At the r2SCAN+rVV10 level, an O atom (in C3H7O; bonded to C, and to 3 Ti of the surface) of reacted iPrOH (split into C3H7O (on Ti) and H (on Ti)) on clean Ti(0001) (areal coverage of 0.84 per square nanometer) (remark: other products may be lower) shows an O–C bond length of 1.46 Å, a minimum adsorbate–substrate bond length d(O–Ti) of 2.00 Å, a d_max(O–Ti_surf) of 2.15 Å and a height h above the top non-H atom of the adsorbate-free slab of 1.3 Å.

At the r2SCAN+rVV10 level, an O atom (in C8H19HfO3; bonded to C and Hf, and to Hf of the surface) of the adsorbed product of the step O-Hf(OtBu)3* + H2O → O-Hf(OH)(OtBu)2* + tBuOH (earlier: Hf(OtBu)4 binds at O-H and loses OtBu as tBuOH) on surface-hydroxylated m-HfO₂(-111) (2.3 OH_t and 2.3 OH_br per nm²) (areal coverage of 0.76 per square nanometer) (remark: the product may have lower forms) shows an O–C bond length of 1.47 Å, an O–Hf bond length of 2.07 Å, a distance from adsorbate O to the bonded surface Hf atom of 2.26 Å and a height h above the top non-H atom of the adsorbate-free slab of 0.6 Å.

At the r2SCAN+rVV10 level, an O atom (in a molecule with no bond to the surface; bonded to C and Sb; accepting an H bond from O; one of 3 alike) of intact adsorbed Sb(OEt)3 on α-cristobalite SiO₂ (101) with silanol number αOH = 4.9 nm⁻² (single silanols) (areal coverage of 0.61 per square nanometer) shows an O–C bond length of 1.44 Å, an O–Sb bond length of 1.99 Å, a r(H···A) as hydrogen-bond acceptor from O–H of 1.76 Å and a height h above the top non-H atom of the adsorbate-free slab of 1.7 Å.

At the r2SCAN+rVV10 level, an O atom (bonded to C and Hf; accepting an H bond from N; one of 4 alike) of intact adsorbed Hf(OMe)4 on amorphous Si₂N₂O slab with 1.7 NH₂/nm², 3.4 OH/nm² and 3.4 NH/nm² on its surface (areal coverage of 0.85 per square nanometer) (remark: one small patch, and a learned potential made the glass; the surface is metastable, as it has a lower form) shows an O–C bond length of 1.41 Å, an O–Hf bond length of 1.94 Å, a r(H···A) as hydrogen-bond acceptor from N–H of 2.26 Å and a height h above the top non-H atom of the adsorbate-free slab of 0.9 Å.

According to r2SCAN+rVV10, an O atom (in CO; bonded to C; one of 2 alike) of the adsorbed product of the step W(CO)5* → W(CO)4* + CO* (earlier: W(CO)6 dissociates at its bond to CO) on clean Cu(111) (areal coverage of 1.14 per square nanometer) (remark: the product may have lower forms) has an O–C bond length of 1.16 Å and a height h above the top non-H atom of the adsorbate-free slab of 2.6 Å.

According to r2SCAN+rVV10, an O atom (in C5H2F6O2; bonded to C, and to Si of the surface; accepting an H bond from O) of reacted hexafluoroacetylacetone (enol) (inserted into a surface Si-Si bond) on 2×1-reconstructed Si(100) slab with both atoms of every dimer singly F-terminated (areal coverage of 0.85 per square nanometer) (remark: other products may be lower) has an O–C bond length of 1.43 Å, a distance from adsorbate O to the bonded surface Si atom of 1.64 Å, a r(H···A) as hydrogen-bond acceptor from O–H of 2.00 Å and a height h above the top non-H atom of the adsorbate-free slab of -0.2 Å.

At the r2SCAN+rVV10 level, an O atom (bonded to C, and to Pd of the surface) of intact adsorbed acetic acid on bare Pd(111) (coverage 0.95 per nm²) shows an O–C bond length of 1.23 Å, a distance from adsorbate O to the bonded surface Pd atom of 2.18 Å and a height h above the top non-H atom of the adsorbate-free slab of 2.2 Å.

At the r2SCAN+rVV10 level, an O atom (in C4H10AlO; bonded to C and Al; accepting an H bond from N) of the adsorbed product of the step N-H* + AlMe2(OiPr) → N-AlMe(OiPr)* + CH4 on (111) face of TiN with NH filling all positions of the missing next nitrogen layer (areal coverage of 1.08 per square nanometer) (remark: an idealized termination; the product may have lower forms) shows an O–C bond length of 1.41 Å, an O–Al bond length of 1.76 Å, a r(H···A) as hydrogen-bond acceptor from N–H of 1.74 Å and a height h above the top non-H atom of the adsorbate-free slab of 2.4 Å.